First-principles data

- Pb₂InTe₂I (space group Cmcm), orbitals: I In Pb Te: r2SCAN+rVV10 proportion of indium p states at the bottom of the conduction band of a free-standing single layer 11 %, Pb s-projected share of the lowest unoccupied states of the isolated monolayer 0.00 %, proportion of lead p states at the bottom of the conduction band of a free-standing single layer 70 %, Te s-projected share of the lowest unoccupied states of the isolated monolayer 6 %, proportion of tellurium p states at the bottom of the conduction band of a free-standing single layer 2 %
- LiAlSiTe4 (space group I-4): r2SCAN+rVV10 average volume per atom 30.5 Å³ per atom
- Na₂PtAl₂ (space group R3̄m): r2SCAN meta-GGA D_calc 5.40 g/cc, energy relative to competing phases 142 meV per atom, cohesive energy per atom 3.45 eV atom⁻¹, DOS at the Fermi level 0.30 per eV per atom
- Ge₁₂Si₁₂O₄₇Te (11̄1) surface (space group P1): r2SCAN meta-GGA surface energy per unit area 1.05 J/m²
- ZnGaSnSb₃ (space group Imm2), Ge dopant on a Ga site (Ge_Ga): a hydrogen-like model (on r2SCAN+rVV10's band mass) (remark: a hydrogen-like estimate) deepest defect transition level, from the nearer of the VBM and CBM 0.00 eV, Ge donor ionization energy 0.00 eV
- W₃MoN₆ (space group P6₃/mcm), face: (0 0 1), rich: N: DFT (PBEsol) γ_(001) (most stable termination, N-rich limit) 1.90 J/m²
- SrScGe (space group I4/mmm): r2SCAN meta-GGA average volume per atom 27.4 Å³ per atom
- Cd₁₅ZnSe₁₆S₁₆ (space group R3): G₀W₀@r2SCAN (with r2SCAN's spin-orbit coupling added) calculated spin-orbit-corrected G0W0 minimum direct gap 2.25 eV, calculated E_g,dir − E_g (G0W0+SOC) 0.25 eV